Task: estimate the r²SCAN result for ScTaCo2Sb2 (scandium tantalum cobalt antimonide) (Pmn21) (remark: signs depend on the cell's orientation).
Answer: piezoelectric coefficient d15 6.9 pC/N, piezoelectric coefficient d24 -4.5 pC/N, piezoelectric coefficient d31 3.1 pC/N, piezoelectric coefficient d32 -2.8 pC/N and piezoelectric coefficient d33 0.2 pC/N